crystal, system, theory, remark, spin-state splitting E_sextet − E_quartet (no ZPE) [eV]
gaseous MnCp(CO)(PF3)⁺, "quartet, cation of: carbonyl(cyclopentadienyl)(trifluorophosphine)manganese", ωB97M-V//ωB97X-D3(BJ), a ground state's spin is unsure, 0.14